Computed values

r2SCAN+U+rVV10 gives orthorhombic CrOBr (#59) a formation energy of -1.7 eV/atom.
r²SCAN gives trigonal Mg2CuAs2 (01-11) (#156) a surface energy of 0.5 J/m2.
r²SCAN gives orthorhombic Hf4Al12H (#65) (no spin) a formation energy of -0.3 eV/atom.
r²SCAN gives orthorhombic Cs2LiVO4 (#36) a density of 4.26 g/cm³, an energy above competing phases of -29 meV/atom and a cohesive energy of 4.82 eV/atom.
r²SCAN predicts that monoclinic Hf2OsIr2Pt3 (#12) has a volume of 16 Å³/atom.
r2SCAN broken-symmetry total energies predicts that NV⁻ in 3C-SiC with cap Ge+Ge at (0, +0.6, 0)% strain, 2.955% ¹³C and 0.5% ²⁹Si has a zero-spin state above the triplet of 0.15 eV.
When KScO2 (R-3m) is measured, the density is 3.46 g/cm³ (α-NaFeO2 type, powder). r²SCAN predicts that rhombohedral KScO2 (#166) has a density of 3.54 g/cm³, an energy above competing phases of -108 meV/atom and a cohesive energy of 5.66 eV/atom.
VASP (PBEsol) predicts that 575 °C-annealed BP with a BAs content of 40% and silicon doping of 10^17.15 cm⁻³ (growth conditions: 900 °C, anion share 0, 10^−3 bar hydrogen) has a log10 of the holes per cm³ of 17.09, an acceptor level of 0.0624 eV and a supersaturation of -0.680 eV.